When AlRh$_4$ (I4/m, No. 87) is calculated with DFT-r2SCAN, the volume-normalised absorption cross-section of a small spherical particle in water over 400–700 nm is 9.0 μm²/μm³ and the volume-normalised absorption cross-section of a small spherical particle in water over 700–1350 nm is 2.1 μm²/μm³. We ran DFT-r2SCAN on Cu$_3$ZrMg (Cmcm, No. 63) and found that its volume-normalised absorption cross-section of a small spherical particle in water over 400–700 nm is 16 μm²/μm³ and its volume-normalised absorption cross-section of a small spherical particle in water over 700–1350 nm is 3.6 μm²/μm³. When Ti8Nb (I4/mmm) is calculated with DFT-r2SCAN, the volume-normalised absorption cross-section of a small spherical particle in water over 400–700 nm is 14 μm²/μm³ and the volume-normalised absorption cross-section of a small spherical particle in water over 700–1350 nm is 5.1 μm²/μm³. We ran DFT-r2SCAN on Zn$_3$AuMg$_2$ (Fmmm, No. 69) and found that its volume-normalised absorption cross-section of a small spherical particle in water over 400–700 nm is 11 μm²/μm³ and its volume-normalised absorption cross-section of a small spherical particle in water over 700–1350 nm is 2.5 μm²/μm³. When ordered SrIn$_{0.8}$Al$_{0.2}$ (P4/mmm, No. 123) is calculated with DFT-r2SCAN, the volume-normalised absorption cross-section of a small spherical particle in water over 400–700 nm is 28 μm²/μm³ and the volume-normalised absorption cross-section of a small spherical particle in water over 700–1350 nm is 7.0 μm²/μm³. We ran DFT-r2SCAN on CsCl-type PdSc and found that its volume-normalised absorption cross-section of a small spherical particle in water over 400–700 nm is 32 μm²/μm³ and its volume-normalised absorption cross-section of a small spherical particle in water over 700–1350 nm is 6.2 μm²/μm³. We ran DFT-r2SCAN on Al$_4$Ga$_4$Mg$_3$ (Immm, No. 71) and found that its volume-normalised absorption cross-section of a small spherical particle in water over 400–700 nm is 6.7 μm²/μm³ and its volume-normalised absorption cross-section of a small spherical particle in water over 700–1350 nm is 3.1 μm²/μm³. We ran DFT-r2SCAN on CuY$_6$Se$_5$ (C2/m, No. 12) and found that its volume-normalised absorption cross-section of a small spherical particle in water over 400–700 nm is 26 μm²/μm³ and its volume-normalised absorption cross-section of a small spherical particle in water over 700–1350 nm is 10 μm²/μm³. When ZnPd$_7$Sb$_2$As$_2$ (I4/mmm, No. 139) is calculated with DFT-r2SCAN, the volume-normalised absorption cross-section of a small spherical particle in water over 400–700 nm is 17 μm²/μm³ and the volume-normalised absorption cross-section of a small spherical particle in water over 700–1350 nm is 3.6 μm²/μm³. We ran DFT-r2SCAN on AlZnMgSc (Pmmm, No. 47) and found that its volume-normalised absorption cross-section of a small spherical particle in water over 400–700 nm is 16 μm²/μm³ and its volume-normalised absorption cross-section of a small spherical particle in water over 700–1350 nm is 5.4 μm²/μm³. We ran DFT-r2SCAN on RuW$_4$V$_5$ (P4/mmm, No. 123) and found that its volume-normalised absorption cross-section of a small spherical particle in water over 400–700 nm is 10 μm²/μm³ and its volume-normalised absorption cross-section of a small spherical particle in water over 700–1350 nm is 3.8 μm²/μm³. We ran DFT-r2SCAN on In$_2$PtNi$_3$Y$_2$ (P3m1, No. 156) and found that its volume-normalised absorption cross-section of a small spherical particle in water over 400–700 nm is 24 μm²/μm³ and its volume-normalised absorption cross-section of a small spherical particle in water over 700–1350 nm is 5.8 μm²/μm³. When CaIn6Sn5 (Immm) is calculated with DFT-r2SCAN, the volume-normalised absorption cross-section of a small spherical particle in water over 400–700 nm is 5.3 μm²/μm³ and the volume-normalised absorption cross-section of a small spherical particle in water over 700–1350 nm is 1.7 μm²/μm³. When Sn$_4$Rh$_2$Y$_3$ (C2/m, No. 12) is calculated with DFT-r2SCAN, the volume-normalised absorption cross-section of a small spherical particle in water over 400–700 nm is 15 μm²/μm³ and the volume-normalised absorption cross-section of a small spherical particle in water over 700–1350 nm is 5.9 μm²/μm³. When Hf$_2$ThN$_4$ (Cmcm, No. 63) is calculated with DFT-r2SCAN, the volume-normalised absorption cross-section of a small spherical particle in water over 400–700 nm is 3.8 μm²/μm³ and the volume-normalised absorption cross-section of a small spherical particle in water over 700–1350 nm is 1.3 μm²/μm³. We ran DFT-r2SCAN on Sc2Sn3 (Fdd2) and found that its volume-normalised absorption cross-section of a small spherical particle in water over 400–700 nm is 12 μm²/μm³ and its volume-normalised absorption cross-section of a small spherical particle in water over 700–1350 nm is 3.9 μm²/μm³.